First-principles data

* C6F8(10-2) [P21/c, #14]: r2SCAN+D4 surface energy σ 0.08 J/m2
* rock-salt MnO [Fm-3m]: PBEsol+DMFT at 600 K magnetic-ion share of the DOS at whichever edge of that gap has the smaller share 0.00 %
* delta-YH2 [Fm-3m]: r2SCAN relative energy E_rel of the rutile-type polymorph 284 meV atom⁻¹
* LuFe6Sn6 [P6/mmm]: r2SCAN E_form -0.06 eV per atom